- AgCu₂Ni₃Sn₂ in #115, neutral Ag-on-Cu antisite, periodic cell with 32 atoms: DFT-r2SCAN N(E) within ~0.4 eV of EF 0.494 states/eV per atom
- Al₃Ga₂P₃Sb₂ in #8: DFT-r2SCAN lattice constant a 13.46 Å, b lattice parameter 4.056 Å, c-axis lattice parameter 9.937 Å
- seligmannite (AsCuPbS₃), Cl at the S position (site 3 of 4), 1 of 12 replaced: DFT-PBEsol net spin magnetic moment per cell 0.961 Bohr magnetons, maximum local spin moment 0.208 Bohr magnetons
- Ba₂Bi in #139, Sn at the Bi position, 1 of 10 replaced: rev-vdW-DF2 (remark: doubtful: the average over energy may be far from the value at the Fermi level itself, and can even change the other way) N(E) within ~0.4 eV of EF 0.568 states/eV per atom